reactant complex of the gas-phase ligand exchange Rh(C2H4)2(acac) + Al(CH3)3 → Rh(C2H4)2(CH3) + Al(acac)(CH3)2, singlet; acac: acetylacetonate; ωB97X-D3(BJ); entropy change from the isolated reactants at 298 K and 1 bar: -171.6 J/(mol K); net charge of the first reactant fragment from Hirshfeld population analysis: 0.33 e
reaction SiHOH* → OH* + SiH* on Mo/Si-terminated tetragonal MoSi2(110); harmonic transition-state theory on RPBE//rev-vdW-DF2; log10 k_f(200 °C) in s⁻¹: 1.3; log10 k_f(300 °C) in s⁻¹: 3.3; log10 k_f(400 °C) in s⁻¹: 4.7; log10(k_rev/s⁻¹) at 300 °C, per site at unit coverages: 6.3